Computed values

| compound | symmetry | case | method | remark | result |
|---|---|---|---|---|---|
| O₂ as a molecular interstitial in an amorphous oxide with cation composition Ga:Zn = 1:2 | - | at a site next to a void, relaxing in charge state 0 to triplet O₂ with one O not bonded to any metal and the other bonded to Zn at 2.48 Å, Fermi level at the CBM, relative to O₂ gas | DD-PBE0 | a learned potential made the glass; not checked against measurements, and a related check on crystals missed; without dispersion; one site in one model; includes a lasting rearrangement of the glass | formation energy of the defect in the 0 charge state 0.30 eV; formation energy of the defect in the -2 charge state -2.13 eV |
| pair of neutral H and Ga atoms in vacuum | - | ΔE = E_pair − ΣE_atom, lowest electronic state identified | scalar-relativistic CCSD(T) | not checked against measurements | interatomic potential at 0.05 Å 6094.8 eV; interatomic potential at 0.07 Å 3830.8 eV; interatomic potential at 0.1 Å 2253.9 eV; interatomic potential at 0.125 Å 1580.5 eV; interatomic potential at 0.15 Å 1159.7 eV; interatomic potential at 0.2 Å 672.4 eV |
| SiBr4 adsorbed on Mo/Si-terminated tetragonal MoSi2(110) | - | - | optB88-vdW//rev-vdW-DF2 | the same calculation in rev-vdW-DF2 missed its lab check on binding energies | adsorption free energy in the harmonic approximation at 200 °C and 10 Pa -1.31 eV; adsorption free energy in the harmonic approximation at 300 °C and 10 Pa -1.06 eV; adsorption free energy in the harmonic approximation at 400 °C and 10 Pa -0.82 eV |
| gas-phase reaction e + Ta(OH)₄ → OH⁺ + Ta(OH)₃ + 2e | - | - | B2GP-PLYP-D3(BJ)//ωB97X-D3(BJ) | not checked against measurements | thermodynamic threshold energy at 0 K 17.34 eV |
| HfZrO₄ (hafnium zirconate) | Cmmm, orthorhombic | titanium interstitial | r²SCAN | this charge state isn't settled | titanium Bader net charge at a total defect charge of 0 1.35 e |
| reaction Al(iPr-amd)(CH3)2* → Al(iPr-amd)(CH3)* + CH3* on Al-terminated θ-CuAl2(001) | - | iPr-amd: N,N'-diisopropylacetamidinate | RPBE//rev-vdW-DF2 | the barrier may be too low, as DFT didn't follow the whole path; the top lies below the separated reactants or products | transition-state energy relative to the gas-phase reactant 1.24 eV |
| pair of neutral Ti and Fe atoms in vacuum | - | lowest-lying state found, central collision (b = 0), energy in the centre-of-mass frame | scalar-relativistic ωB97M-V | not checked against measurements | r_min at 1 eV 1.461 Å; r_min at 3 eV 1.372 Å; r_min at 10 eV 1.239 Å; r_min at 30 eV 1.082 Å; r_min at 100 eV 0.875 Å; r_min at 300 eV 0.688 Å |
| gaseous Ir(C5Me5)(C2H4)2 | - | name: bis(ethylene)(pentamethylcyclopentadienyl)iridium | ωB97M-V without VV10//ωB97X-D3(BJ) | - | μ_tot 2.78 D |
| pair of neutral P and Mo atoms in vacuum | - | lowest-energy electronic solution found, classical scattering integral over the repulsive part of the pair potential, energy as E_CM | scalar-relativistic PBE0 | not checked against measurements | diffusion cross-section Q⁽¹⁾ at E = 100 eV 3.80 Å²; diffusion cross-section Q⁽¹⁾ at E = 300 eV 2.31 Å²; diffusion cross-section Q⁽¹⁾ at E = 1000 eV 1.14 Å²; diffusion cross-section Q⁽¹⁾ at E = 3000 eV 0.548 Å² |
| amorphous mixed oxide of indium, gallium and zinc in the atomic proportions 1:1:2 | - | 90 O atoms, quenched, defect-free, sample ID 1 | HSE06 on r2SCAN geometries | such values missed their lab check; a learned potential made the glass | average magnitude of the ¹⁷O quadrupole coupling constant C_Q over all O atoms 3.67 MHz; mean absolute ¹⁷O C_Q of the 40 OM3 sites (M = metal) 4.87 MHz; mean absolute ¹⁷O C_Q of the 50 OM4 sites (M = metal) 2.70 MHz |
| amorphous mixed oxide of indium, gallium and zinc in the atomic proportions 1:1:4 | - | O atom (bonded to 1 In and 3 Zn; 3.13 Å from the defect) at an O vacancy holding one H (charge -1; as H on metal; the missing O was bonded to 1 In and 3 Zn; nearest metals Ga at 1.5 Å, In at 1.8 Å, Zn at 2.5 Å, Zn at 2.6 Å and Zn at 3.3 Å) | LAK on r2SCAN geometries | such values missed their lab check; a learned potential made the glass; metals trap two of the electrons, and in HSE06 such forms are almost never as stable as charge +1 | NQCC C_Q for ¹⁷O 2.43 MHz |
| amorphous Si3N4 with 4.3 NH2 and 4.3 NH per nm² | - | reaction N-H* + Mo(cht)(CO)3 → N-Mo(CO)3(cht·H)* (Mo(cht)(CO)3 = tricarbonyl(cycloheptatriene)molybdenum), 1.16 nm² cell, gas at 10 Pa | transition-state theory on optB88-vdW//r2SCAN+rVV10 | r2SCAN+rVV10 missed its lab check on sticking probabilities; a higher saddle may lie on the way; a lower path may exist; its edge-sharing tetrahedra may be unusually reactive; one patch of a glass that a learned potential made; the product can fall back, so it assumes a further step that takes 1 s; the slab has a lower form; with estimated vibrations | log10(net TOF / s⁻¹) at 150 °C, without competing reactions -16.6; log10(net TOF / s⁻¹) at 250 °C, without competing reactions -16.3; log10(net TOF / s⁻¹) at 350 °C, without competing reactions -16.0; log10(net TOF / s⁻¹) at 450 °C, without competing reactions -15.8 |
| gaseous NbO2Cl | - | name: chlorodioxoniobium | ωB97M-V without VV10//ωB97X-D3(BJ) | - | μ_tot 4.14 D |
| GaN (wurtzite), Ca content 8.33% and Si content 8.33% of cation sites | - | zero pressure, one Ga₄₀Ca₄Si₄N₄₈ SQS | LDA | not checked against measurements | open-circuit LA velocity along c, v_L^D 7.86 km s⁻¹ |
| 4H-carborundum | - | carbon-site fluorine, 4H polytype, charge 0, Cs symmetry, atom: the defect's F, with 1 Si as neighbours | r²SCAN | - | largest principal self-force constant with all other atoms frozen 20.2 eV/Å²; self-force constant along the middle principal axis with the rest of the lattice frozen 4.92 eV/Å²; minimum principal value of the onsite force-constant tensor Φ_ii (all other atoms clamped) 3.93 eV/Å² |
| S-doped ferromagnetic Ni(100) (one Ni site substituted, 3.4 Å below the surface) | - | - | BEEF-vdW on rescaled rev-vdW-DF2 geometries | the same calculation in rev-vdW-DF2 missed its lab check on pure metals | substitution energy E_sub with μ_S = E(H₂S) − E(H₂) in the gas phase and μ_Ni from FM bulk Ni 0.56 eV; E_segr from a like site at 5.2 Å depth to this site (negative if exothermic) 0.01 eV |
| the reaction Ta((CH3)3CN)(N(CH3)2)2(NH2)* → Ta((CH3)3CN)(N(CH3)2)2(NH)* + H* on N-terminated ε-TaN(10-11) | - | - | rev-vdW-DF2 | - | N-H separation at the saddle point for the dissociating bond 1.38 Å; imaginary frequency of the transition state (magnitude, rigid slab) 1305 cm⁻¹; net adsorbate charge at the transition state from Bader analysis -0.69 e; zero-point vibrational energy correction to the forward reaction barrier -0.24 eV |
| reconstructed fluorinated monoclinic ZrO₂(1̄11) surface bearing F, after adsorption of 4.5 HF/nm² | - | 1.33 nm² slab cell | r2SCAN+rVV10 | a rebuilt layer, which a real surface needn't reach | mean Bader charge of added F bonded to 1 Zr -0.66 e; r(F-Zr), average bond length for added F atoms bonded to 1 Zr 1.890 Å |
| bare (100) face of TiN | - | reaction [C6H6N]* + MoCl5 → Cl* + [C6H6N]MoCl4 at a full inhibitor layer of aniline (bound by aniline → C6H6N* + ½ H2; 4.5 per nm²), in-plane cell area 1.78 nm² | r2SCAN+rVV10 | not checked against measurements; other bonds change too; the top may be a constrained point on the way into the layer | E_TS relative to the separated reactants 0.50 eV |
| amorphous SiO₂ surface with a free OH density of 1.4 nm⁻² | - | recoil ejection of O from the surface, PKA: O with 2 O–Si bonds to the surface, depth from topmost atom: 0.64 Å, E_PKA = 11.25 eV, direction: outward normal, cell: 1.45 nm², temperature: 0 K, one trajectory | r2SCAN molecular dynamics | a learned potential made the glass | local magnetic moment in the atomic spheres of the O at 4.75 fs 0.00 μ_B; local magnetic moment in the atomic spheres of the O at 10.37 fs 0.00 μ_B; local magnetic moment in the atomic spheres of the O at 18.17 fs 0.23 μ_B; local magnetic moment in the atomic spheres of the O at 27.17 fs 1.32 μ_B; local magnetic moment in the atomic spheres of the O at 40.67 fs 1.43 μ_B; local magnetic moment in the atomic spheres of the O at 57.17 fs 1.49 μ_B |
| gaseous FeBr(CO)4 | - | name: bromotetracarbonyliron | ωB97X-D3(BJ) | - | spin population per CO ligand (Hirshfeld) 0.01 |
| pyridine adsorbed on a free monolayer of WSe2 | - | molecular adsorbate, areal density 0.66 nm⁻² | ωB97M-V//r2SCAN+rVV10 | not checked against measurements | adsorption energy, defined as E(adsorbate/surface) − E(surface) − E(free adsorbate) -0.57 eV |
| CO2 adsorbed on Al/Ir-terminated IrAl(110) | - | - | optB88-vdW//rev-vdW-DF2 | the same calculation in rev-vdW-DF2 missed its lab check on binding energies | adsorption free energy in the harmonic approximation at 200 °C and 10 Pa 0.67 eV; adsorption free energy in the harmonic approximation at 300 °C and 10 Pa 0.93 eV; adsorption free energy in the harmonic approximation at 400 °C and 10 Pa 1.18 eV |
| Ge (germanium) | Fd3̄m, cubic | uniaxial tension along [100] superimposed on a constant hydrostatic pressure of 8 GPa, other stress components relaxed, stress and strain relative to the hydrostatic state | r²SCAN | - | strain enthalpy at 1% tensile strain 0.8 meV atom⁻¹; strain enthalpy at 2.5% tensile strain 4.8 meV atom⁻¹; strain enthalpy at 5% tensile strain 19.3 meV atom⁻¹; strain enthalpy at 7.5% tensile strain 43.5 meV atom⁻¹; strain enthalpy at 10% tensile strain 77.1 meV atom⁻¹; strain enthalpy at 12.5% tensile strain 119.4 meV atom⁻¹ |